Calculated properties

r²SCAN+SOC gives an AgCuAl2(11-20) slab (space group No. 187) (t_film = 7.1 Å) a workfunction of 4.3 eV.